First-principles data

r2SCAN+rVV10 predicts that F10FrSb3 in C2/m has a fraction of antimony s states at the valence band edge of 42 %.
r²SCAN predicts that B4FeLu2Mn3 in P4_2/mcm has a formation energy per atom of -0.4 eV/atom.